First-principles data

* interstitial C at the asymmetric 52.2° grain boundary (3 -4 0)/(2 -11 10) (Σ75) in fcc Rh, site ranked 100 of 141 from the most stable by a learned potential, 0.92 solute atoms per nm²: r2SCAN (remark: it moved off that site as it relaxed) min. C-Rh interatomic distance, d_min 1.94 Å, carbon solute charge by Bader partitioning -0.49 e, Voronoi volume of the carbon solute atom 9.7 Å^3